First-principles data

According to DFT-HSE06, SmCuP2 (I4/mmm) has a σ/τ (undoped, 300 K) of 600 ×10¹⁸ per Ω m s, a σ/τ (undoped, 600 K) of 590 ×10¹⁸ per Ω m s and a σ/τ (undoped, 900 K) of 570 ×10¹⁸ per Ω m s.
According to r²SCAN+SOC, Sb3AsS6 (Pmc21) (remark: The undoped crystal's own electrons and holes change the coefficient by 10 μV/K or more up to 10¹⁸ per cm³ at 900 K, and the second set's often at heavier doping and lower temperature too. Those values hang on the gap, and on giving electrons and holes the same relaxation time. r2SCAN usually makes a gap too narrow. HSE06 gives these bands a gap of 1.42 eV) has a σ/τ (undoped, 600 K) of 0.00039 ×10¹⁸ per Ω m s and a σ/τ (undoped, 900 K) of 0.018 ×10¹⁸ per Ω m s.
According to HSE06+SOC, Ba2InSbS5 (Cmc21) has a σ/τ (undoped, 900 K) of 9.4e-05 ×10¹⁸ per Ω m s.
At the r²SCAN+SOC level, SmIrSi3 (I4mm) (remark: The undoped crystal's own electrons and holes change the coefficient by 10 μV/K or more up to 10²¹ per cm³ at 300 K, up to 10²¹ at 600 K and up to 10²¹ at 900 K, and the second set's often at heavier doping and lower temperature too. Those values hang on the overlap, and on giving electrons and holes the same relaxation time. In the DFT code and without spin-orbit coupling, HSE06 gives these bands no gap) shows an a-axis electrical conductivity per relaxation time σ/τ of the undoped material at 300 K of 330 ×10¹⁸ per Ω m s, an a-axis electrical conductivity per relaxation time σ/τ of the undoped material at 600 K of 340 ×10¹⁸ per Ω m s, an a-axis electrical conductivity per relaxation time σ/τ of the undoped material at 900 K of 340 ×10¹⁸ per Ω m s, a c-axis electrical conductivity per relaxation time σ/τ of the undoped material at 300 K of 310 ×10¹⁸ per Ω m s, a c-axis electrical conductivity per relaxation time σ/τ of the undoped material at 600 K of 310 ×10¹⁸ per Ω m s and a c-axis electrical conductivity per relaxation time σ/τ of the undoped material at 900 K of 320 ×10¹⁸ per Ω m s.